Computed values

Within CCSD(T)//ωB97X-D3(BJ), dissociative electron ionisation of an isolated HNCO molecule giving neutral NCO, H⁺ and 2 outgoing electrons (parent molecule: isocyanic acid) is found to have a thermochemical threshold energy at 0 K of 18.32 eV.
the gas-phase dissociative electron attachment e⁻ + Mo(NtBu)2(NMe2) → Mo(NtBu)(NMe2)⁻ + NtBu was studied in B2GP-PLYP-D3(BJ)//ωB97X-D3(BJ) (remark: not checked against measurements; spin-contaminated), where its thermochemical threshold energy at 0 K equals 4.53 eV.
the gas-phase ion-pair formation e⁻ + AlH(iBu) → AlH⁻ + iBu⁺ (rearranged) + e⁻ was studied in ωB97M-V//ωB97X-D3(BJ) (remark: not checked against measurements), where its thermochemical threshold energy at 0 K equals 7.96 eV.
Within ωB97M-V//ωB97X-D3(BJ), the gas-phase ion-pair formation e⁻ + AsEt3 → AsEt2⁻ + C2H5⁺ + e⁻ (remark: not checked against measurements) is found to have a thermochemical threshold energy at 0 K of 9.83 eV.
Within B2GP-PLYP-D3(BJ)//ωB97X-D3(BJ), gas-phase dissociative attachment (e + Sb(OH)<sub>2</sub> → OH⁻ + Sb(OH)) (remark: not checked against measurements) is found to have a thermochemical threshold energy at 0 K of 1.64 eV.
the electron-induced heterolytic cleavage ZnH(OH) → Zn(OH)⁺ + H⁻ in the gas phase was studied in B2GP-PLYP-D3(BJ)//ωB97X-D3(BJ) (remark: not checked against measurements), where its thermochemical threshold energy at 0 K equals 11.52 eV.
e + Mo(CO)4(OH2) → CO + Mo(CO)3(OH2)+ + 2e (dissociative ionization, gas phase) was studied in B2GP-PLYP-D3(BJ)//ωB97X-D3(BJ) (remark: not checked against measurements), where its thermochemical threshold energy at 0 K equals 9.15 eV.
Within ωB97M-V//ωB97X-D3(BJ), O-atom loss on electron ionization of gaseous WO<sub>2</sub>H (products: W(O)H⁺ + O + 2 e⁻) (remark: not checked against measurements) is found to have a thermochemical threshold energy at 0 K of 15.15 eV.
the gas-phase dissociative ionization e⁻ + SbHF2 → SbF2 + H⁺ + 2 e⁻ was studied in PBE0-D3(BJ)//ωB97X-D3(BJ) (remark: not checked against measurements), where its thermochemical threshold energy at 0 K equals 16.23 eV.
Within r2SCAN-D4//ωB97X-D3(BJ), the gas-phase dissociative ionization e⁻ + SiH3 → SiH2⁺ + H + 2 e⁻ (remark: not checked against measurements) is found to have a thermochemical threshold energy at 0 K of 12.09 eV.
the gas-phase dissociative ionization e⁻ + RhCp(C2Me2) → RhCp + MeC≡CMe⁺ + 2 e⁻ (C2Me2: 2-butyne) was studied in ωB97M-V//ωB97X-D3(BJ) (remark: not checked against measurements), where its thermochemical threshold energy at 0 K equals 11.52 eV.
Within r2SCAN-D4//ωB97X-D3(BJ), the gas-phase dissociative electron attachment e⁻ + RuH(CO)2 → Ru(CO)2 + H⁻ (remark: not checked against measurements) is found to have a thermochemical threshold energy at 0 K of 1.99 eV.
Within ωB97M-V//ωB97X-D3(BJ), the gas-phase dissociative ionization e⁻ + TiCpCl3 → TiCpCl2⁺ + Cl + 2 e⁻ (remark: not checked against measurements) is found to have a thermochemical threshold energy at 0 K of 11.29 eV.
gas-phase N<sub>2</sub>⁺ formation via e⁻ + W(CO)<sub>2</sub>(N<sub>2</sub>) → W(CO)<sub>2</sub> + N<sub>2</sub>⁺ + 2e⁻ was studied in B2GP-PLYP-D3(BJ)//ωB97X-D3(BJ) (remark: not checked against measurements), where its thermochemical threshold energy at 0 K equals 17.17 eV.
the gas-phase ion-pair formation e⁻ + AlCpH → AlH⁺ + Cp⁻ + e⁻ was studied in ωB97M-V//ωB97X-D3(BJ) (remark: not checked against measurements), where its thermochemical threshold energy at 0 K equals 8.44 eV.
the gas-phase dissociative electron attachment e⁻ + GaClI2 → GaClI + I⁻ was studied in PBE0-D3(BJ)//ωB97X-D3(BJ) (remark: not checked against measurements), where its thermochemical threshold energy at 0 K equals -0.14 eV.